| Compound | Space group | Case | Method | Remark | Work function [eV] | experiment |
|---|---|---|---|---|---|---|
| InGaSe2 | - | Hg substituting for In in a sheet, 1 in 8 | DFT (PBEsol) | doubtful | 5.3 | - |
| Ga2AlAs3 | - | (11-20) film, about 8 Å thick ({110} on the underlying cubic axes), with N for the outermost As | DFT (PBEsol) | - | 4.7 | - |
| tantalum niobium nitride TaNbN2 | P-6m2, #187 | (11-20) surface plane, 4.4-Å-thick slab | vdW-DF-cx | - | 3.7 | - |
| manganese boride MnB | - | (001)-oriented slab, ≈8 Å thick, Mn → Co substitution at the outermost Mn sites | r2SCAN meta-GGA | doubtful | 4.8 | - |
| AgCrSeTe (11-20) surface | R3m, #160 | 8.6-Å-thick slab | vdW-DF-cx | - | 5.1 | - |
| tungsten vanadium oxide WVO4 | Cmmm, #65 | (010) surface plane, 6.9-Å-thick slab | DFT (PBE) | - | 5.2 | - |
| lithium tantalum sulfide LiTa2S4 | - | two-dimensional crystal | RPBE | doubtful | 5.8 | - |
| Cu | Fm-3m | (001) surface, 3.6 Å film | DFT-LDA | - | 5.1 | work function = 4.59 eV (fcc, single crystal, (001) face) |
| CdH2O2 | - | N substituting for O in a sheet, 1 in 14 | r2SCAN meta-GGA | doubtful | 3.7 | - |
| CoFe | - | (110) film, about 8 Å thick, with Pt for the outermost Fe | DFT (PBE) | - | 5.3 | - |
| manganese antimonide MnSb | - | (10-10)-oriented slab, thickness t ≈ 10 Å | r2SCAN meta-GGA | - | 4.7 | - |
| AlGaAs2 | P4/mmm | (110) surface, 13.4 Å film | SCAN | - | 4.8 | - |